K3VO4 (I-43m)
functional: r2SCAN+rVV10
density: 2.83 g/cm³
energy above competing phases: 67 meV/atom
cohesive energy: 4.72 eV/atom

Li3Si (No. 225)
functional: r²SCAN
density: 1.39 g/cm³
energy above competing phases: 57 meV/atom
cohesive energy: 2.57 eV/atom
states at Fermi level: 0.33 per eV per atom

AlRh2Zn (No. 225)
functional: r²SCAN
density: 9.37 g/cm³
energy above competing phases: 6 meV/atom
cohesive energy: 4.84 eV/atom
states at Fermi level: 0.26 per eV per atom

Ba2IrNbO6 (No. 225)
functional: r2SCAN+rVV10
density: 8.23 g/cm³
energy above competing phases: 3 meV/atom
cohesive energy: 6.28 eV/atom

NaSbIF3 (P-1)
functional: r²SCAN
density: 4.43 g/cm³
energy above competing phases: 20 meV/atom
cohesive energy: 3.45 eV/atom

spinel O4Rh2Zn
functional: r²SCAN
density: 7.20 g/cm³
energy above competing phases: -37 meV/atom
cohesive energy: 4.53 eV/atom

Ac3Cu2Ge4 (C2/m)
functional: r²SCAN
density: 8.31 g/cm³
energy above competing phases: -23 meV/atom
cohesive energy: 4.51 eV/atom
states at Fermi level: 0.42 per eV per atom

BC7K (No. 187)
functional: r²SCAN
density: 1.89 g/cm³
energy above competing phases: -58 meV/atom
cohesive energy: 6.83 eV/atom

Ni2SbTe2 (R3m)
functional: r2SCAN+rVV10
density: 7.59 g/cm³
energy above competing phases: 232 meV/atom
cohesive energy: 3.58 eV/atom
states at Fermi level: 0.71 per eV per atom

langbeinite-type Cr3Mg2O12Rb2
functional: r2SCAN+rVV10
density: 3.40 g/cm³
energy above competing phases: -20 meV/atom
cohesive energy: 4.95 eV/atom

B2BaRh2 (No. 139)
functional: r²SCAN
density: 6.93 g/cm³
energy above competing phases: -60 meV/atom
cohesive energy: 5.64 eV/atom
states at Fermi level: 0.22 per eV per atom

CaCu4P2 (No. 166)
functional: r2SCAN+rVV10
density: 5.81 g/cm³
cohesive energy: 4.17 eV/atom
states at Fermi level: 0.192 per eV per atom

CLaRh3 (No. 221)
functional: r²SCAN
density: 10.06 g/cm³
energy above competing phases: 29 meV/atom
cohesive energy: 5.99 eV/atom
states at Fermi level: 0.17 per eV per atom

Mg3NF3 (Pm-3m)
functional: r²SCAN
density: 3.21 g/cm³
cohesive energy: 4.61 eV/atom
experiment: density 3.18 g/cm³ (cubic, X-ray density, powder X-ray diffraction)

Cs2Pt (No. 129)
functional: r2SCAN+rVV10
density: 6.50 g/cm³
cohesive energy: 2.63 eV/atom

NbSe2Sn (No. 187)
functional: r²SCAN
density: 6.46 g/cm³
energy above competing phases: 24 meV/atom
cohesive energy: 4.44 eV/atom
states at Fermi level: 0.31 per eV per atom

LaRuSi (No. 129)
functional: r²SCAN
density: 6.86 g/cm³
energy above competing phases: -32 meV/atom
cohesive energy: 5.81 eV/atom
states at Fermi level: 0.73 per eV per atom

AlCsO4Ti (No. 33)
functional: r²SCAN
density: 3.52 g/cm³
energy above competing phases: -26 meV/atom
cohesive energy: 5.98 eV/atom

SnThZr (No. 129)
functional: r²SCAN
density: 8.84 g/cm³
energy above competing phases: -7 meV/atom
cohesive energy: 5.51 eV/atom
states at Fermi level: 0.74 per eV per atom

Cl2NbSe2 (No. 12)
functional: r²SCAN
density: 4.28 g/cm³
energy above competing phases: 2 meV/atom
cohesive energy: 3.94 eV/atom

CoF6Rb3 (No. 71)
functional: r2SCAN+U
density: 3.85 g/cm³

BAsO3 (R3c)
functional: r²SCAN
density: 3.22 g/cm³
energy above competing phases: 68 meV/atom
cohesive energy: 5.35 eV/atom

HfTaCAs (P-3m1)
functional: r²SCAN
density: 12.43 g/cm³
energy above competing phases: 0 meV/atom
cohesive energy: 7.12 eV/atom
states at Fermi level: 0.15 per eV per atom

KPdTlP2 (P21/m)
functional: r2SCAN+rVV10
density: 5.46 g/cm³
cohesive energy: 3.26 eV/atom

ZrNI (R-3m)
functional: r2SCAN+rVV10
density: 6.07 g/cm³
energy above competing phases: 16 meV/atom
cohesive energy: 5.70 eV/atom
experiment: ZrNI (FeOCl type, Pmmn): density 5.31 g/cm³ (X-ray density, X-ray powder diffraction)

Mn2SSe (No. 187)
functional: r²SCAN
density: 4.99 g/cm³
energy above competing phases: 35 meV/atom
cohesive energy: 3.98 eV/atom

KAlO2 (Pbca)
functional: r²SCAN
density: 2.86 g/cm³
energy above competing phases: -150 meV/atom
cohesive energy: 5.34 eV/atom

BiF2KO (No. 129)
functional: r²SCAN
density: 6.14 g/cm³
energy above competing phases: 17 meV/atom
cohesive energy: 3.87 eV/atom

La2InSiH3 (Amm2)
functional: r²SCAN
density: 5.92 g/cm³
cohesive energy: 3.81 eV/atom
states at Fermi level: 0.095 per eV per atom

Ba7C3F8N6 (No. 12)
functional: r²SCAN
density: 4.83 g/cm³
energy above competing phases: 13 meV/atom
cohesive energy: 5.58 eV/atom

AsGaSi2 (No. 122)
functional: r²SCAN
density: 3.89 g/cm³
energy above competing phases: 222 meV/atom

GeNV3 (No. 63)
functional: r²SCAN
density: 6.78 g/cm³
energy above competing phases: 15 meV/atom
cohesive energy: 5.34 eV/atom
states at Fermi level: 0.73 per eV per atom